First-principles data

At the r2SCAN+D3(BJ)+SOC level, Na<sub>4</sub>RaP<sub>2</sub> (R-3m) (-3% [1-100] uniaxial strain) shows an E<sub>strain</sub> of 4.836 meV/atom and a uniaxial stress σ (positive in tension) of -2.070 GPa.

According to rev-vdW-DF2, CsIn<sub>3</sub>Br<sub>4</sub> (Cmmm) (remark: doubtful) has a directional harmonic mean hole mass ⟨1/m<sub>h</sub>*⟩⁻¹ of 0.360 m_e.

According to r²SCAN, CuAuMnGeSe4 (I-4) has a net magnetic moment μ of 0.6 μB/atom.

At the GGA-PBEsol level, Cs2RbAsF6 (Fm-3m) (+0.8% uniaxial strain along [110]) shows a theoretical electronic band gap of 4.4 eV.

At the MACE-MPA-0 (machine-learned potential) level, Ba<sub>3</sub>PtO<sub>4</sub> (I4/mmm) shows an E<sub>f</sub> of -2.1 eV per atom.

According to HSE06+D3(BJ), Hf2SnS4Se2 (P3m1) has a theoretical E<sub>g</sub>^dir of 2.003 eV.

At the MS-PBEl level, Pd<sub>6</sub>AgAu<sub>3</sub>In<sub>2</sub> (Cm) shows an electronic density of states near the Fermi level (within about 0.4 eV) of 0.305 states/eV per atom.

At the rigid-ion Morse (force field) level, ordered Mg<sub>0.5</sub>Zn<sub>0.5</sub>O (P-4m2) (under an applied pressure of 5 GPa) shows a cell volume per atom of 11 Å³/atom.

According to GFN1-xTB (tight binding), HfTi<sub>5</sub>C<sub>3</sub> (P31m) (remark: without LO-TO splitting) has a maximum zone-center phonon frequency (no LO-TO splitting) of 591 cm⁻¹.

According to rVV10, SnC<sub>2</sub>N<sub>2</sub>Se<sub>2</sub> (P-1) (lattice parameters set to SnC<sub>2</sub>N<sub>2</sub>S<sub>2</sub> values) has a lowest q = 0 optical phonon frequency ν<sub>opt</sub> (minus sign if imaginary) of 39.62 cm⁻¹.

According to r²SCAN, CdZn<sub>2</sub>S<sub>2</sub>Se (Imm2) has a cell volume per atom of 22 Å³/atom.

According to r²SCAN, ScCuIn (F-43m) (lattice parameters set to ScZnIn values) has an electronic density of states near the Fermi level (within about 0.2 eV) of 1.094 states/eV per atom, a Fermi velocity averaged over the Fermi surface of 2.872 10⁵ m/s, a Drude plasma energy ħω_p averaged over directions of 3.828 eV and a mean ρ<sub>0</sub> × λ over crystal directions of 13.11 10⁻¹⁶ Ω m².

At the HSE level, monoclinic TlK2RbBr4 (No. 10) shows an effective mass of electrons of 0.59 m_e.

According to GGA-PBEsol, TaWNb<sub>2</sub>C<sub>4</sub> (Pmm2) has a lowest q = 0 optical phonon frequency ν<sub>opt</sub> (minus sign if imaginary) of 132.4 cm⁻¹, a λ<sub>ep</sub> of 0.854 and an electronic MFP λ<sub>e</sub> (T = 300 K) of 2.370 nm.

According to PET-OMat-S (machine-learned potential), ScZrTi<sub>2</sub>Sb<sub>2</sub> (I4mm) has a highest zone-center phonon frequency of the computed cell of 270.5 cm⁻¹.

According to GGA-PBEsol, BaMgTeSe (Pm) has an average high-frequency dielectric constant of 7.179 and a directionally averaged long-wavelength refractive index of 2.679.